We ran r2SCAN on AgGa11O12F12 (space group C2) and found that its density is 5.49 g/cc, its energy relative to the most stable decomposition products is 41 meV atom⁻¹ and its E_coh is 4.42 eV/atom. We ran r2SCAN+D4 on Sc4Hf4Ge7Se21 (space group P3, trigonal) and found that its density is 5.70 g/cc and its energy relative to the most stable decomposition products is 38 meV atom⁻¹.